Calculated properties

RPBE//r²SCAN+rVV10 predicts that the reaction O-W(NtBu)2(NMe2)* + O3 → O-W(NtBu)2(NMeCH2-OOOH)* (oxidant's insertion; following O-H* + W(NtBu)2(NMe2)2 → O-W(NtBu)2(NMe2)* + HNMe2; the grafted W is bonded to one O of the surface) on α-cristobalite SiO2(101) with 4.9 single silanols per nm² (1.63 nm² cell) (remark: not checked against measurements) has an E(product) − E(separated reactants) of -1.14 eV and an energy of the product at the best site found, relative to the separated reactants of -1.54 eV.
PBEsol + a Boltzmann size-effect model gives orthorhombic TaIr (Pmma) (monocrystalline with (011) top facet, current flow in the plane of that facet and normal to [01-1], zero surface specularity) (remark: not checked against measurements; its bulk resistivity comes from a calculation that missed its lab check; the lattice has imaginary phonons at 295 K in one or more functionals) a line resistivity at 295 K (5 nm CD, aspect ratio 1) of 66.0 micro-ohm cm, a line resistivity at 295 K (10 nm CD, aspect ratio 1) of 55.6 micro-ohm cm and a line resistivity at 295 K (20 nm CD, aspect ratio 1) of 50.2 micro-ohm cm.
DFT (PBEsol) gives tetragonal (P42/nmc) HfO2 with Mg on 6.25% of the cation sites and compensating vacancies on 3.12% of the O sites (clamped to the polar phase's (001) plane at -2% biaxial strain, in its own lowest orientation, one quasi-random Hf30Mg2O62 cell) (remark: not checked against measurements; the tetragonal cell is distorted, and is tetragonal only on average) an average high-frequency dielectric constant ε_∞ of 5.01.
LC-ωPBE-D3(BJ)/SMD//B3LYP-D4 gives Si-Ge bond breaking by HF(aq) in SiGe modeled as a Si(GeH3)(OH)2-GeH3 cluster (microsolvated by 4 extra waters, 1 mol/L etchant, associative route) (remark: this method missed its lab check; ωB97M-V's barriers for Ge and SiGe are far above those from measured etch rates) a maximum Gibbs energy rise from the reactants or any minimum to a later transition state at 25 °C of 69.1 kJ/mol and a log10 of the reaction rate per bond in 1/s from the Eyring equation at 25 °C with 1 M etchant of 0.7.
r²SCAN+rVV10 predicts that the reaction Al(OiPr)3* + 3 H* (on O) → Al vacancy holding 3 H + Al(OiPr)3(g) at a top Al atom (originally bonded to 3 O) on clean (0001) facet of α-Al2O3 (surface area of 1.37 nm² per cell) (remark: not checked against measurements) has an energy change on desorption of the etch product of 7.62 eV.
hybrid DFT (HSE06) predicts that the Ga–N complex (Ga(As)–N(As)) in zinc-blende GaAs (F-43m) (charge-state-specific ground-state geometry) has a lowest principal value of the defect elastic dipole, q = -2, Fermi energy at the valence-band maximum (expansion positive) of -11.5 eV, a middle of the three eigenvalues of the elastic dipole P, charge state q = -2, Fermi level pinned at the VBM, P > 0 for expansion of -10.2 eV and a highest principal component of the elastic dipole tensor, P_max (charge state -2, Fermi level at the valence band maximum, positive for expansion of the host) of -9.4 eV.
optB88-vdW//rev-vdW-DF2 predicts that cyclo[C(CH2)CCCHCH(O)]_ad + O_ad → cyclo[C(CH)CCCHCH(O)]_ad + OH_ad on the (100) surface of Ir (remark: not checked against measurements) has a reaction energy with each species adsorbed separately of 0.30 eV.
PBEsol ΔSCF on HSE06 geometries predicts that a Si atom (bonded to 4 N at 1.64 to 1.84 Å; 1.6 Å from the defect's centre; 3.9 Å into the amorphous Si3N4 from the interface) at an N dangling bond (backed by two Si) (charge -1; 4.4 Å into the amorphous Si3N4 from the interface) in a stack of layer of SiO2 on top of Si3N4 (remark: atoms' shifts narrowly missed their lab check; one small model of the interface; the frozen core made Si's shifts 12% too large in test molecules) has a Si 2p BE shift (reference: mean peak position inside the amorphous Si3N4, defect absent) of -0.91 eV, a Si 2p core-level shift in the initial-state approximation, relative to the average for atoms inside the amorphous Si3N4 in the absence of the defect of -0.94 eV and a screening contribution to the Si 2p binding-energy shift with respect to the average inside the a-Si3N4 without the defect of 0.03 eV.
ωB97M-V/SMD//B3LYP-D4 predicts that the aqueous cleavage of the Si-O bond of SiF3-OSn(OH)3 (a cluster model of a silicate of Sn) by acid hydrolysis with H3O⁺ (3 further explicit waters, etchant at 1 mol/L, associative path) (remark: this method missed its lab check; a structure keeps a stray imaginary mode; the metal has fewer neighbors than in many solids, so may react far more easily than its film; the metal may hold too few waters; forms with a further bridge, which can be much lower, were left out) has a gas-phase electronic term ΔE‡_gas of the Gibbs energy of activation at 25 °C of 75.6 kJ/mol, a continuum solvation correction ΔΔG_solv to the free-energy barrier at 25 °C of -33.9 kJ/mol, a zero-point energy contribution to the Gibbs free energy of activation at 25 °C of -8.0 kJ/mol, a thermal enthalpy contribution to the Gibbs free energy of activation at 25 °C of -6.0 kJ/mol and an entropic component of the activation free energy (−TΔS, 25 °C) of 13.8 kJ/mol.
hybrid DFT (HSE06) predicts that Fe-on-Ga substitution close to the Al2O3/GaN(0001) heterointerface (3.4 Å deep in GaN, interface 1, Ga-face (0001) GaN/Al2O3) (remark: one site in one model; shallow levels aren't counted) has a lowest-energy charge state with the Fermi level at the GaN valence band edge of 0.00 e and a stable defect charge state at E_F = E_C of GaN of -1 e.
r²SCAN+rVV10//rev-vdW-DF2 predicts that SiH2 adsorbed on the Si-terminated Mo3Si(110) surface pre-covered by 17.7 F nm⁻² (in-plane cell area 1.35 nm²) (remark: the same calculation in rev-vdW-DF2 missed its lab check on clean surfaces; the surface itself rearranges; the layer rearranges into a higher form than its reference, and a lower one may exist; an adsorbed state may be short-lived) has a ΔE_f [SiH4(g)/H2(g) reference] of 1.30 eV and an E_ads − E_ads(clean surface), positive if weaker of 2.34 eV.
RPBE//r²SCAN+rVV10 gives the removal of one surface atom as CF4(g) on diamond(100)-(2×1), with one H on each dimer atom, after replacing 11.9 H per nm² by F (1.01 nm² cell) (remark: not checked against measurements; an upper bound) a ΔE_rem (minimum over sites found, any ligands supplied by the surface) of 5.78 eV.
hybrid DFT (HSE06) gives the Sn–W complex (Sn(Hf)–W(Hf)) in monoclinic HfO2 (P21/c) (charge -2, spin 1, about C1 symmetry, nucleus: Sn with 4 O at 2.16 to 2.47 Å, part of the defect, 3.25 Å from the atom with the most spin) (remark: the isotropic part lacks core polarization) an A(¹¹⁹Sn) principal value (smallest in magnitude) of 8.88 MHz, a principal ¹¹⁹Sn hyperfine coupling constant of intermediate magnitude of 20.3 MHz and a largest-magnitude ¹¹⁹Sn A-tensor principal component of 21.4 MHz.
HSE06 on r²SCAN geometries gives an O atom (bonded to 1 In and 3 Zn; 3.83 Å from the defect) at an O vacancy (charge +2; the missing O was bonded to 2 In and 2 Zn; nearest metals Zn at 2.0 Å, In at 2.4 Å, Zn at 2.6 Å, In at 2.9 Å and Zn at 3.3 Å) in amorphous InZnO_x (In/Zn = 1/5) (remark: such values missed their lab check; a learned potential made the glass) a C_Q(¹⁷O) of -2.42 MHz.
r²SCAN+rVV10 predicts that an MFM capacitor at 0 V (ferroelectric: Pca21 Hf0.5Zr0.5O2 (111), both electrodes: Ir (111)) (6 cation planes thick, ordered alloy, fcc Ir strained to fit the film, abrupt single-domain model, polarization counted from cubic fluorite, with 1/2 N added for each outermost cation at its top interface, polarized toward the top interface, at the interface that the polarization points toward) (remark: not checked against measurements) has an interfacial separation (outermost film cations to first electrode plane) of 2.93 Å, a corrugation of the electrode plane nearest the film of 0.25 Å, an electrode Bader charge (half nearest the interface) of 2.65 e/nm², an average Bader charge of the film's outermost N atoms of -1.06 e, an average Bader charge of the film's outermost O atoms of -1.24 e and a height of the film's outermost N atom relative to its last cation plane of 1.73 Å.
rev-vdW-DF2 gives inward hopping of O atoms at the Al-terminated (001) facet of θ-CuAl2 (initial state: most stable subsurface site down to 2.15 Å, final state: most stable site 2.15–5 Å deep, moving atom: the most weakly adsorbed of 4 O per cell (5.5 nm⁻²), others remain adsorbed) (remark: not checked against measurements; not the effective barrier, as the route passes a lower minimum that would trap the atom) a transition-state energy relative to the initial state, excluding zero-point energy of 1.42 eV.